DFT results

* the reaction CHCHCHC* → CHCHCH* + C* on Rh(100): harmonic transition-state theory on RPBE//rev-vdW-DF2 log10 of the forward rate constant in s⁻¹ (200 °C) 5.1, log10 of the forward rate constant in s⁻¹ (300 °C) 6.5, log10 of the forward rate constant in s⁻¹ (400 °C) 7.4, log10 of the backward rate constant in s⁻¹ (300 °C, per site at unit coverages) 1.2
* the reaction Ir(EtCp)(cod)* → Ir(cyclo[CCH2CH2CHCHCH2CH2CH])(EtCp)* + H* on Ir(111) precovered with 3.7 CO per nm², 1.61 nm² cell, cod: 1,5-cyclooctadiene: harmonic transition-state theory on rev-vdW-DF2 (remark: this method missed its lab check on clean surfaces' barriers; may be too fast, as any rise to the separated fragments isn't counted) log10 of the forward rate constant in s⁻¹ (200 °C) 8.9, log10 of the forward rate constant in s⁻¹ (300 °C) 9.6, log10 of the forward rate constant in s⁻¹ (400 °C) 10.2
* reaction AlH3(N(CH3)3)* → AlH3* + N(CH3)3* on Ru(0001) precovered with 3.1 Me-amd per nm², 1.59 nm² cell, Me-amd: N,N'-dimethylacetamidinate: harmonic transition-state theory on optB88-vdW//rev-vdW-DF2 (remark: the same calculation in rev-vdW-DF2 missed its lab check on clean surfaces' barriers; the barrier may be too high, as the path starts above the reactants' lowest state; may be too fast, as any rise to the separated fragments isn't counted) log10 of the forward rate constant in s⁻¹ (200 °C) 6.5, log10 of the forward rate constant in s⁻¹ (300 °C) 7.7, log10 of the forward rate constant in s⁻¹ (400 °C) 8.6, log10 of the reaction probability per collision from the gas (300 °C, if the layer doesn't block it) 0.0
* the reaction CH3C(CH3)N* → CH3C(CH2)N* + H* on Ni/Si-terminated NiSi(010) (axes b < a < c): harmonic transition-state theory on r2SCAN+rVV10//rev-vdW-DF2 (remark: the same calculation in rev-vdW-DF2 missed its lab check on barriers) log10 of the forward rate constant in s⁻¹ (200 °C) 5.1, log10 of the forward rate constant in s⁻¹ (300 °C) 6.2, log10 of the forward rate constant in s⁻¹ (400 °C) 7.1, log10 of the backward rate constant in s⁻¹ (300 °C, per site at unit coverages) 4.2
* the reaction COOH* → CO* + OH* on Al/Ru-terminated RuAl(110): harmonic transition-state theory on r2SCAN+rVV10//rev-vdW-DF2 (remark: the same calculation in rev-vdW-DF2 missed its lab check on barriers; the saddle is mainly another motion than the bond's breaking; the slab's lower magnetic state isn't used) log10 of the forward rate constant in s⁻¹ (200 °C) 8.4, log10 of the forward rate constant in s⁻¹ (300 °C) 9.1, log10 of the forward rate constant in s⁻¹ (400 °C) 9.6, log10 of the backward rate constant in s⁻¹ (300 °C, per site at unit coverages) -3.9
* elementary step chd* → cyclo[CH₂CHCHCHCHCH]* + H* on Mo(110) with coadsorbed Br at 5.3 per nm², 1.12 nm² cell, chd: 1,3-cyclohexadiene: harmonic transition-state theory on rev-vdW-DF2 (remark: this method missed its lab check on clean surfaces' barriers; the layer rearranges into a higher form than its reference, and a lower one may exist; may be too fast, as any rise to the separated fragments isn't counted) log10 of the forward rate constant in s⁻¹ (200 °C) 11.8, log10 of the forward rate constant in s⁻¹ (300 °C) 12.1, log10 of the forward rate constant in s⁻¹ (400 °C) 12.3
* elementary step Al(C₂H₅)(CH₃O)* → Al(C₂H₅)* + CH₃O* on the Al-terminated D0₂₃-ZrAl₃(110) slab: harmonic transition-state theory on optB88-vdW//rev-vdW-DF2 (remark: the same calculation in rev-vdW-DF2 missed its lab check on barriers) log10 of the forward rate constant in s⁻¹ (200 °C) 5.4, log10 of the forward rate constant in s⁻¹ (300 °C) 6.6, log10 of the forward rate constant in s⁻¹ (400 °C) 7.4, log10 of the backward rate constant in s⁻¹ (300 °C, per site at unit coverages) 8.3
* reaction Co(iPr-amd)2* → Co(CH3CH(CH3)NC(CH2)NCH(CH3)CH3)(iPr-amd)* + H* on Co/Si-terminated CoSi2(110), iPr-amd: N,N'-diisopropylacetamidinate: harmonic transition-state theory on rev-vdW-DF2 (remark: this method missed its lab check on barriers; the barrier may be far too high, as the path may not begin at the reactant's lowest pose) log10 of the forward rate constant in s⁻¹ (200 °C) 7.1, log10 of the forward rate constant in s⁻¹ (300 °C) 8.0, log10 of the forward rate constant in s⁻¹ (400 °C) 8.5, log10 of the backward rate constant in s⁻¹ (300 °C, per site at unit coverages) 5.2, log10 of the reaction probability per collision from the gas (300 °C) 0.0
* SiH₂I₂* → SiHI₂* + H* on O-precovered, Si-terminated Mo₃Si(110) (17.0 O/nm²), 1.35 nm² cell: harmonic transition-state theory on rev-vdW-DF2 (remark: this method missed its lab check on clean surfaces' barriers; the surface itself rearranges; the layer rearranges into a lower form than its reference; it may split as it lands; the layer has a lower arrangement that the search missed; the barrier may be too high, as the path starts above the reactants' lowest state; the saddle has no imaginary mode on a rigid slab; counts from the reactant's rearranged layer; the top may be too high, as its layer is in a higher form than the reactant's; the search may have missed a lower arrangement of the layer; may include a further rebuilding of the surface; the saddle is mainly another motion than the bond's breaking) log10 of the forward rate constant in s⁻¹ (200 °C) -1.9, log10 of the forward rate constant in s⁻¹ (300 °C) 0.6, log10 of the forward rate constant in s⁻¹ (400 °C) 2.3
* reaction Al(CH3CH(CH2)CH3)2(hfac)* → Al(CH3CH(CH2)CH3)(hfac)* + CH3CH(CH2)CH3* on Al/Cu-terminated θ-CuAl2(101), hfac: hexafluoroacetylacetonate: harmonic transition-state theory on rev-vdW-DF2 (remark: this method missed its lab check on barriers; the surface itself rearranges; the barrier may be far too high, as the top wasn't joined to the reactant; no saddle, as the path falls straight to the products; further bonds break past the saddle) log10 of the forward rate constant in s⁻¹ (200 °C) 9.0, log10 of the forward rate constant in s⁻¹ (300 °C) 9.7, log10 of the forward rate constant in s⁻¹ (400 °C) 10.2
* Si₂Cl₆* → 2 SiCl₃* on Si-terminated NbSi₂(101̄2) with 3.9 nm⁻² of preadsorbed Si, 1.53 nm² cell: harmonic transition-state theory on r2SCAN+rVV10//rev-vdW-DF2 (remark: the same calculation in rev-vdW-DF2 missed its lab check on clean surfaces' barriers; the search may have missed a lower arrangement of the layer; DFT didn't follow the whole path) log10 of the forward rate constant in s⁻¹ (200 °C) 7.2, log10 of the forward rate constant in s⁻¹ (300 °C) 8.1, log10 of the forward rate constant in s⁻¹ (400 °C) 8.7, log10 of the reaction probability per collision from the gas (300 °C) -4.0
* the reaction Ti(CH3)Cl3* + SiH3* → Ti(CH3)Cl2* + SiH3Cl* on Si/Ti-terminated C54-TiSi2(131) (axes a < b < c): harmonic transition-state theory on rev-vdW-DF2 (remark: this method missed its lab check on barriers; the barrier may be too low, as DFT didn't follow the whole path) log10 of the forward rate constant in s⁻¹ (200 °C, per site at unit coverages) -3.2, log10 of the forward rate constant in s⁻¹ (300 °C, per site at unit coverages) -0.3, log10 of the forward rate constant in s⁻¹ (400 °C, per site at unit coverages) 1.8, log10 of the backward rate constant in s⁻¹ (300 °C, per site at unit coverages) 0.3